Calculated properties

DD-PBE0 on HSE06 geometries run on diamond-cubic Ge, V_Ge–C_Ge complex, at the measured lattice, charge -1, spin 1/2, about Cs symmetry, nucleus: Ge with 4 Ge at 2.45 to 2.46 Å, 5.81 Å from the atom with the most spin (remark: sensitive to the k-mesh; the isotropic part lacks core polarization) finished: isotropic component of the germanium-73 hyperfine tensor = -2.79 MHz, ⁷³Ge dipolar hyperfine constant T (A∥ = a_iso + 2T) = -0.68 MHz
PBEsol on HSE06 geometries run on alpha-quartz GeO2 (space group P3121), F on O's site next to Y on Ge's site, charge +1, spin 1/2, about C1 symmetry, nucleus: Ge with 4 O at 1.73 to 1.74 Å, 4.41 Å from the atom with the most spin (remark: the isotropic part lacks core polarization) finished: isotropic component of the germanium-73 hyperfine tensor = 1.20 MHz, ⁷³Ge dipolar hyperfine constant T (A∥ = a_iso + 2T) = -0.03 MHz